First-principles data

Q: What does one-shot HSE06 on r2SCAN+rVV10 orbitals and geometries give for an unsupported 6-cation-layer (001) slab cleaved from ferroelectric o-HfO2 (Pca21) (spontaneous polarization along c, positive termination takes up 1 NH2⁻ and negative termination 1 H⁺, both per 26 Å²) (remark: not checked against measurements; sensitive to the arrangement of H; the k-mesh can miss a band edge)?
A: The ionisation energy (polarization's positive face) is 5.91 eV, the ionisation energy (polarization's negative face) is 7.20 eV, the electron affinity (polarization's positive face) is 1.13 eV, the electron affinity (polarization's negative face) is 2.42 eV and the computed band gap (counting any surface states) is 4.78 eV.

Task: estimate the scalar-relativistic CCSD(T) result for an isolated pair of neutral Sc and Cu atoms (lowest electronic state found, relative to the separate atoms) (remark: not checked against measurements; less sure, as one determinant describes the pair poorly).
Answer: interaction energy (1.5 Å apart) 7.220 eV

Task: estimate the RPBE ΔSCF on r2SCAN+rVV10 geometries result for a Si atom (bonded to 3 Cl, and to N of the surface) of intact adsorbed Si2Cl6 on pristine TiN(100) (areal coverage of 0.86 per square nanometer) (remark: not checked against measurements; partly dissociated, with a bond stretched by over 18%).
Answer: core-level Si 2p3/2 binding-energy shift (relative to Si bonded to 3 Cl and Si in gaseous Si2Cl6, after adding the adsorbate-free surface's work function) -5.48 eV

Q: What does PBE0-D3(BJ)//ωB97X-D3(BJ) give for gaseous GaMe3(OMe2) (name: (dimethyl ether)trimethylgallium) (remark: not checked against measurements; the ion is at best metastable)?
A: The anion vertical detachment energy (the anion is in loosely held pieces) is 0.76 eV.

Task: estimate the rev-vdW-DF2 result for SiMe2(NMe2)2 adsorbed on bare W(110) (undissociated, 0.88 molecules/nm²) (remark: at best metastable, as a reacted form is lower in r2SCAN+rVV10).
Answer: shortest bond from adsorbate N to surface W 2.39 Å

Q: What does a collision-limit estimate on r2SCAN-D4//PBE0-D3(BJ) give for the gas-phase reaction Cu(NH2) → Cu + NH2 (remark: not checked against measurements)?
A: The log10 of an upper bound on the high-pressure rate constant in s⁻¹ (200 °C) is -12.7, the log10 of an upper bound on the high-pressure rate constant in s⁻¹ (300 °C) is -7.8 and the log10 of an upper bound on the high-pressure rate constant in s⁻¹ (400 °C) is -4.3.

Q: What does DFT (LDA) give for orthorhombic SrSnO3 (Pnma)?
A: The static dielectric constant (at 0 K) is 16.0.

Q: What does DFT-r2SCAN give for an In atom (bonded to 6 O at 2.07 to 2.64 Å) in amorphous InGaZnO4 with a low mass density of 5.24 g cm⁻³ (defect-free, melt-quenched sample 3) (remark: such values missed their lab check, which had only other elements; a learned potential made the glass)?
A: The quadrupole coupling C_Q of ¹¹⁵In is 224 MHz and the field-gradient asymmetry η is 0.88.